First-principles data

According to DD-PBE0 on HSE06 geometries, a substitutional zirconium impurity at the aluminum site adjacent to a substitutional magnesium impurity at the aluminum site in AlN (charge +1, spin 1/2, about Cs symmetry, nucleus: Al with 4 N at 1.89 to 1.90 Å, 2.85 Å from the atom with the most spin) has a quadrupole coupling constant C_Q(²⁷Al) of 1.20 MHz and a Voronoi atomic spin population ρ of -0.005 electrons.

According to PBEsol on HSE06 geometries, Hf on Al's site next to Si on Al's site in theta-Al2O3 [C2/m] (charge +1, spin 1/2, on the Al site with 4 O at a mean 1.77 Å and the Al site with 6 O at a mean 1.93 Å, about Cs symmetry, nucleus: Al with 4 O at 1.76 to 1.79 Å, 2.99 Å from the atom with the most spin, mean of 2 alike) (remark: this charge is never the stable one) has a quadrupole coupling constant C_Q(²⁷Al) of -4.66 MHz and a Voronoi atomic spin population ρ of 0.087 electrons.